First-principles data

Calculations on β-KrF2 (P42/mnm) (at 1 GPa) with HSE06+BSE yield a lowest direct exciton binding energy of 4.588 eV and an EX (lowest bright state) of 4.514 eV.
Calculations on HfSnSeTe3 (Pm) with rVV10 yield a mean atomic volume of 32 Å³/atom.